Simulation summary

Q: What does r2SCAN+rVV10 give for a surface Si atom (bonded to 3 N, and to Ru of the adsorbate; 0.2 Å below the adsorbate-free surface's top heavy atom) beside intact adsorbed Ru(EtCp)2 on bare β-Si3N4(0001) (coverage 0.67 per nm²) (remark: the surface is metastable, as it has a lower form; partly dissociated, with a bond stretched by over 18%)?
A: The smallest bond length d(Si–N) is 1.73 Å, the largest bonded Si–N distance is 1.85 Å and the distance from surface Si to the bonded Ru atom of the adsorbate is 2.36 Å.